DFT results

- gaseous MoCl5(OH)⁺, doublet, rearranged, cation of: pentachloro(hydroxo)molybdenum: ωB97X-D3(BJ) shortest Mo-Cl distance 2.187 Å, Mo-O distance 1.782 Å
- gaseous MoCl3(OEt)⁺, doublet, cation of: trichloro(ethoxo)molybdenum: ωB97X-D3(BJ) shortest Mo-Cl distance (center to ligand) 2.170 Å, longest Mo-Cl distance (center to ligand) 2.182 Å, Mo-O distance 1.749 Å, smallest Cl-Mo-Cl angle 103 degrees, largest Cl-Mo-Cl angle 110 degrees, smallest Cl-Mo-O angle 104 degrees
- gaseous MoCl4(OiPr), name: tetrachloro(isopropoxo)molybdenum: ωB97X-D3(BJ) shortest Mo-Cl distance (center to ligand) 2.250 Å, longest Mo-Cl distance (center to ligand) 2.314 Å, Mo-O distance 1.754 Å, smallest Cl-Mo-Cl angle 87 degrees, largest Cl-Mo-Cl angle 170 degrees, smallest Cl-Mo-O angle 92 degrees
- gaseous MoCl3(OEt)⁻, quartet, anion of: trichloro(ethoxo)molybdenum: ωB97X-D3(BJ) shortest Mo-Cl distance (center to ligand) 2.328 Å, longest Mo-Cl distance (center to ligand) 2.406 Å, Mo-O distance 1.898 Å, smallest Cl-Mo-Cl angle 97 degrees, largest Cl-Mo-Cl angle 148 degrees, smallest Cl-Mo-O angle 96 degrees
- gaseous MoCl3(NEtMe)⁺, doublet, cation of: trichloro(ethylmethylamido)molybdenum: ωB97X-D3(BJ) shortest Mo-Cl distance (center to ligand) 2.178 Å, longest Mo-Cl distance (center to ligand) 2.196 Å, Mo-N distance 1.818 Å, smallest Cl-Mo-Cl angle 109 degrees, largest Cl-Mo-Cl angle 117 degrees, smallest Cl-Mo-N angle 104 degrees